{"formula": "Pca2_1 ZrO2 (001) slab in vacuum (6 cation layers)", "case": "polar axis c, with 1 × (O replaced by NH) on each face per 27 Å² cell, faces named by its polarization as cut", "xc": "r2SCAN+rVV10", "remark": "not checked against measurements; the film left that phase as it relaxed, and what it became depends on the search", "mean bond distance from O to its 4 nearest-neighbor cations at the surface the polarization points toward [Å]": 2.24, "mean QTAIM charge of O with 4 nearest-neighbour cations at the polarisation's positive face [e]": -1.38}
{"formula": "a free-standing (010) film of 6 cation layers cut from polar orthorhombic (Pca21) Hf0.5Zr0.5O2", "case": "polar axis c, Hf and Zr in alternate planes, with 1 × (O replaced by 2 F) on each face per 27 Å² cell", "xc": "r2SCAN+rVV10", "remark": "not checked against measurements", "average bond length d_avg of surface O coordinated to 4 metal atoms [Å]": 2.20, "average Bader charge of surface O_4c [e]": -1.36}
{"formula": "freestanding HfO2 membrane with (100) faces and 6 cation layers, derived from the antipolar orthorhombic Pbca polymorph", "case": "indexed on a 10.0 × 5.2 × 5.0 Å cell, with 1 × (O replaced by 2 F) on each face per 26 Å² cell", "xc": "r2SCAN+rVV10", "remark": "not checked against measurements", "average bond length d_avg of surface O coordinated to 4 metal atoms [Å]": 2.19, "average Bader charge of surface O_4c [e]": -1.35}
{"formula": "unsupported MgO(100) film (NaCl structure, Fm-3m, 8 cation layers)", "case": "2×2 cell, with 4 HF taken up on each face per 35 Å² cell", "xc": "r2SCAN+rVV10", "remark": "not checked against measurements; it may have no barrier to the lower form; sensitive to the arrangement of H; only metastable", "average bond length of 4-fold coordinated O at the surface with the lower vacuum level [Å]": 2.00, "mean Bader charge on O atoms coordinated by 4 cations on the lower-vacuum-level face [e]": -1.58, "average bond length of 5-fold coordinated O at the surface with the lower vacuum level [Å]": 2.08, "mean Bader charge on O atoms coordinated by 5 cations on the lower-vacuum-level face [e]": -1.64, "mean bond distance of H2O attached to 1 cation on the side with the lower vacuum level [Å]": 2.03, "average Bader charge of H2O bonded to 1 cation on the surface with the lower vacuum level [e]": -0.04}